Calculations on Al2BeO4 (space group Pnma) (temperature: 300) with Boltzmann equation in PET-MAD, on a structure that the potential relaxed and DFT didn't yield an off-diagonal fraction κ_OD/κ_L at 300 K (phonon Boltzmann transport, MLFF) of 2.70 %, a relative weight of the four-phonon channel in the scattering of phonons that carry heat, from MLIP-based Boltzmann transport at 300 K of 3.0 %, a mean free path above which phonons carry half of the heat at 300 K (Boltzmann transport, machine-learned potential) of 42.1 nm, a BTE-calculated a-axis lattice thermal conductivity κ_L at T = 300 K using a machine learning potential (MLP) of 19.00 W/(m K), a MLIP-based phonon thermal conductivity in the b direction at 300 K from Boltzmann transport theory of 29.11 W/(m K) and a κ_L,c(300 K) from MLIP + phonon BTE of 30.95 W/(m K). As measured, Al2BeO4 (Pnma) has a thermal conductivity of 0.23 W/(cm K), or 23 W/(m K) (alexandrite, 300 K) and a thermal conductivity of 23 W/(m K) (single crystal, undoped). With hybrid DFT (HSE06), we obtain for Ti3Ca2O8 (space group C2/m) a calculated lowest direct bandgap of 4.63 eV. Calculations on BeSr2O3 (space group Cmce) with hybrid DFT (HSE06) yield a calculated band gap of 5.51 eV. Calculations on Au2Ti (space group I4/mmm) with r²SCAN, with independent particles yield a film extinction coefficient at 365 nm of 1.63 and a 365 nm refractive index (RI) of the film of 3.34. Calculations on ZrGe2O6 (space group P-31m) with hybrid DFT (HSE06) yield a calculated lowest direct bandgap of 5.54 eV, a calculated E_g (with SOC) of 5.36 eV, a ρ_calc of 5.90 g/cm3 and an energy above the lowest-energy combination of other phases of 30 meV per atom. With DFT (r2SCAN), we obtain for AlLa (space group Cmcm) a product λ⟨ω²⟩ of EPC constant and mean square phonon frequency in r2SCAN, with any SOC correction of 61 meV², an Allen-Dynes logarithmic average frequency ω_ln (r2SCAN, any SOC correction included) of 12.5 meV and a μ₀H_c(0 K) of 0 mT. With r²SCAN+rVV10, we obtain for the (21-30) surface of B4 MgSe a surface energy σ of 0.61 J/m2. With DFT (r2SCAN), we obtain for Sr4LaO10B3 (space group Cm) a bulk modulus B_0 of 92 GPa.